DFT results

Q: What does PBE+D4 give for tetragonal Mg2SSe [P-4m2]?
A: The V/N is 25 Å^3/atom.

Task: estimate the PET-MAD-S 1.6 (machine-learned potential) result for monoclinic YScN2 [Cm].
Answer: shear modulus (VRH average) 132.4 GPa, aggregate Young's modulus Y (VRH) 311.8 GPa, maximum zone-centre phonon frequency ω_max of the modelled cell 621.8 cm⁻¹, ΔE relative to the C2/m configuration -10.62 meV/atom, polycrystalline Poisson's ratio ν (Hill average) 0.177 and polycrystalline longitudinal sound velocity 8.088 km/s